Computed values

With a collision-limit estimate on ωB97M-V//PBE0-D3(BJ), we obtain for the gas-phase reaction Sc(NH2)3 → Sc(NH2)2 + NH2 (remark: not checked against measurements) an upper-limit estimate of log10(k$_{∞}$ / s⁻¹) at T = 200 °C of -28.8, an upper-limit estimate of log10(k$_{∞}$ / s⁻¹) at T = 300 °C of -20.6 and an upper-limit estimate of log10(k$_{∞}$ / s⁻¹) at T = 400 °C of -14.8.
Calculations on the helium–hafnium neutral-atom pair in isolation (lowest electronic state found, head-on collision, vs. center-of-mass energy) with scalar-relativistic Hartree-Fock (remark: not checked against measurements) yield a minimum internuclear distance at a collision energy of 300 eV of 0.4679 Å, a minimum internuclear distance at a collision energy of 1000 eV of 0.2947 Å and a minimum internuclear distance at a collision energy of 3000 eV of 0.1816 Å.
Calculations on a C atom (bonded to 3 H and C; one of 2 alike) of intact adsorbed acetone on 0.25 ML O(fcc)/Ir(111)-(2×2) (areal coverage of 0.98 per square nanometer) with r²SCAN+rVV10 yield a d(C–H) of 1.09 Å, a r(C-C) of 1.48 Å and a vertical distance above the highest heavy atom of the adsorbate-free surface of 2.1 Å.
Calculations on a fluorine–vacancy defect pair (F$_\text{O}$–v$_\text{Ga}$) in monoclinic Ga$_{2}$O$_{3}$ (charge 0, spin 1, on the Ga site with 4 O at a mean 1.84 Å and the O site with 3 Ga at a mean 1.91 Å, about C1 symmetry, nucleus: O with 3 Ga at 1.86 to 2.01 Å, 4.91 Å from the atom with the most spin) with r²SCAN on HSE06 geometries (remark: the sign means little, as η is near 1) yield a ¹⁷O C$_{Q}$ of -4.99 MHz.
Calculations on gaseous TeS2 (name: tellurium disulfide) with CCSD(T)//ωB97X-D3(BJ) (remark: spin-contaminated) yield an electron affinity E(optimized neutral) − E(optimized anion) of 2.64 eV.
Calculations on an O atom (neighbours Zn at 1.94 Å (which has 3 O), In at 2.09 Å (6 O), In at 2.16 Å (6 O); 3.1 Å from the defect) at an O vacancy (charge 0; the missing O was bonded to 1 In, 1 Ga and 1 Zn; nearest metals Zn at 1.5 Å, Ga at 1.7 Å, In at 2.7 Å, Zn at 3.2 Å and Zn at 3.4 Å) in amorphous oxide with a metal composition of In:Ga:Zn = 5:1:6 (spectral broadening 1 eV, measured ZnO peak used as the energy calibration standard) with LAK with a full core hole on r²SCAN geometries (remark: such values missed their lab check; a learned potential made the glass; it may ionize in a larger cell) yield an O K-edge absorption onset at a cross section of 0.25 Mb of 531.42 eV, an E$_{centroid}$ (O K-edge XAS, 528–548 eV) of 538.23 eV, an O K-edge NEXAFS peak position (1st of 5) of 532.9 eV, an O K-edge absorption peak energy (2nd of 5 peaks) of 534.7 eV, an O K-edge XANES peak position (peak 3 of 5) of 536.4 eV and an O K-edge XAS peak position (4th of 5 peaks) of 538.2 eV.
Calculations on a fluorine atom occupying a carbon lattice site in 4H-SiC (4H polytype, charge 0, spin 1/2, on the quasi-cubic site of C, about Cs symmetry, nucleus: Si with 4 C at 1.88 to 1.89 Å, 2.87 Å from the atom with the most spin, mean of 2 alike) with r²SCAN on HSE06 geometries (remark: the isotropic part lacks core polarization) yield a ²⁹Si isotropic hf coupling (A$_{xx}$ + A$_{yy}$ + A$_{zz}$)/3 of -20.9 MHz and a ²⁹Si dipolar hyperfine coupling T (A∥ = a$_{iso}$ + 2T) of -0.74 MHz.
With r²SCAN+rVV10, we obtain for zinc blende Al0.67Sc0.33N with Gd on 8.33% of the cation sites (stress-free, one quasi-random Al28Sc16Gd4N48 cell) a mean Al charge state from Bader partitioning, positive for electron loss of 2.48 e, a mean Sc charge state from Bader partitioning, positive for electron loss of 1.86 e, a mean Gd charge state from Bader partitioning, positive for electron loss of 1.83 e and a mean N charge state from Bader partitioning, positive for electron loss of -2.22 e.
Calculations on the gas-phase reaction HCl + cyclo[CH2SiH2CH2SiH2] → CH3SiH2CH2SiH2Cl (second reactant: a molecular model of a carbosilane ring of two Si; surface modeled: a low-k organosilicate) with PBE0-D3(BJ)//ωB97X-D3(BJ) (remark: not checked against measurements) yield an enthalpy change of the reaction at 298 K of -174.3 kJ/mol.
Calculations on atomic Cl adsorbed on bare monoclinic HfO2(-111) (coverage 0.76 per nm²) with rev-vdW-DF2//r²SCAN+rVV10 (remark: not checked against measurements) yield an E$_{ads}$ (negative for stable adsorption) of -1.50 eV and an adsorption energy E$_{ads}$, with ½ E(Cl$_{2}$) as the adsorbate reference of -0.08 eV.
With PBEsol on rescaled r²SCAN geometries, we obtain for cleavage along the (101) plane of WSi$_{2}$ (I4/mmm, No. 139) (C11b-type, Si/Si cleavage, interplanar distance 0.98 Å at the cut) (remark: not checked against measurements) a Griffith work of fracture after relaxation in a 1×1 in-plane cell (both fracture surfaces together) of 4.86 J/m^2, an unrelaxed cleavage energy (total for both faces) of 5.12 J/m^2 and a σ$_{max}$ of the rigid traction–separation curve (estimated at the r²SCAN peak position) of 40.8 GPa.
Calculations on the silver–indium neutral-atom pair in isolation (CM-frame energies, classical scattering off the repulsive wall of the lowest electronic state found) with scalar-relativistic PBE0 (remark: not checked against measurements) yield a σ$_{MT}$(E = 100 eV) of 5.39 Å², a σ$_{MT}$(E = 300 eV) of 3.49 Å², a σ$_{MT}$(E = 1000 eV) of 1.94 Å² and a σ$_{MT}$(E = 3000 eV) of 1.06 Å².